Computed values

free-standing HfO₂ slab (parent phase: tetragonal P42/nmc, orientation: (100), cation layers: 8), indexed on a 3.6 × 3.6 × 5.2 Å cell, with 1 NH3 taken up on each face per 37 Å² cell by r2SCAN+rVV10 (remark: not checked against measurements; it may have no barrier to the lower form; sensitive to the arrangement of H; only metastable) -> magnitude of the vacuum potential step across the slab 0.00 eV